First-principles data

a Wulff-shaped particle of α-PbO2-type (Pbcn) TiO2, with water at a chemical potential of -1.0 eV from a free molecule's energy at 0 K, from bulk and surface energies alone / LDA on r2SCAN+rVV10 geometries (remark: the same calculation in r2SCAN+rVV10 missed its lab check; probably wrong, as the bulk phases come out in the wrong order) / equivalent sphere diameter above which it is more stable than the rutile (P42/mnm) phase (at that phase's density) 4.9 nm